* 6-layer MoS2 with AbA BcB CaC AbA CaC AbA stacking, sites lettered from the bottom, anions in capitals: HSE06 on r2SCAN+rVV10 geometries (remark: not checked against measurements) VBM weight on layer 6 from the bottom 5 %, CBM energy at the K point referenced to the top-surface vacuum level -4.367 eV, fraction of the CBM state localized on layer 1 from the bottom 100 %, fraction of the CBM state localized on layer 2 from the bottom 0.00 %, fraction of the CBM state localized on layer 3 from the bottom 0.00 %, fraction of the CBM state localized on layer 4 from the bottom 0.00 %